Computed values

optB86b-vdW predicts that Sb substituting for Ge in stannite Cu2CdGeSe4 (I-42m) (1 in 4) (remark: doubtful: it includes the strain energy of another functional's geometry) has an energy of substitution of 0.92 eV.
PBEsol gives monoclinic CaLi₄As₂ (C2/m) (remark: doubtful) an average electron effective mass of 0.38 m0.
PBEsol predicts that the tetragonal ZrAlMoN₃(1 1 0) surface (I4mm) (8.6 Å thick film) has a surface energy γ of 1.21 J m-2.
r2SCAN gives orthorhombic La₈Pt₅AuPb₂ (Fmm2) an E_f of -1.05 eV/atom.
r2SCAN+rVV10 gives CrAu6In (P4/mmm) (remark: not the ground state) a near-Fermi-level density of states (DOS, window half-width ≈ 0.4 eV) of 0.364 states/eV per atom, a spin polarisation in the vicinity of the Fermi level of 6.21 % and a largest on-site spin moment of 3.975 μB.
LDA gives monoclinic Sb₆STe₈ (Cm) an average electron effective mass of 0.18 m0.
MACE-MPA-0 (machine-learned potential) gives tetragonal Ti₂TaNb₃Mn₆ (I4mm) a polycrystalline transverse sound velocity of 3.102 km/s and a θD from the mean sound velocity of 429.3 K.
r2SCAN predicts that lead incorporated on the tin sublattice (site 2 of 2) in monoclinic CuSn₂Sb₃ (Cc) (1 out of 12) has a lattice constant a of 7.775 Å, a b lattice parameter of 13.44 Å, a unit cell dimension c of 7.775 Å, an avg. dopant–NN distance (4 neighbors) of 2.936 Å and a volume change per atom of 0.480 %.
N12 predicts that Ta substituting for Nb in Nb3Rh (Pm-3n) (1 in 24) (remark: doubtful: it includes the strain energy of another functional's geometry) has an energy of substitution of -0.03 eV.
r2SCAN+SOC predicts that hexagonal Hf₅In₃ (P6₃/mcm) has a near-Fermi-level density of states (DOS, window half-width ≈ 0.4 eV) of 0.762 states/eV per atom.
r2SCAN gives tetragonal ZrAg₅ (P4/mmm) a lattice constant a of 2.985 Å and a unit cell dimension c of 12.19 Å.
HSE06 predicts that selenium incorporated on the sulfur sublattice (next to 4 Zn) in trigonal MgZn₅S₃Te₃ (P3m1) (1 out of 9) has a calculated largest Eg near the Fermi energy of 1.457 eV and a calculated E_gap (HOMO-LUMO) of 1.457 eV.
HSE06 gives ZrRhGa (Amm2) a calculated energy gap of 0.00 eV.
rSCAN gives gallium incorporated on the aluminum sublattice (site 2 of 3) in monoclinic Ru₆Al₅P (C2/m) (1 out of 10) (remark: doubtful: it includes the strain energy of another functional's geometry) an energy of substitution of 0.87 eV.
optB88-vdW gives a neutral vanadium vacancy in tetragonal V₂Ru₃ (I4/mmm) (calculated in a cell of 25 atoms) a near-Fermi-level density of states (DOS, window half-width ≈ 0.4 eV) of 0.859 states/eV per atom.
HSE06 predicts that a film, in (10-10) orientation, of Sc₃IrGa₂Al₃ (thickness ≈ 12 Å, indices referred to the ordered cell) has a work function Φ of 3.65 eV.